Computed values

Within r²SCAN with HSE06 band edges, Si vacancy in BaSiN2 in Cmce is found to have an emission width at 300 K (hole capture at charge -4) of 0.48 eV.